{"compound": "lithium- and zirconium-codoped wurtzite GaN, with 8.33% and 16.7% of cation sites occupied, respectively", "system": "stress-free, one quasi-random Ga36Zr8Li4N48 cell", "method": "r2SCAN+rVV10", "average Z*_Born(N) for directions perpendicular to c [e]": -2.76, "mean Born effective charge of nitrogen parallel to the c axis [e]": -2.92}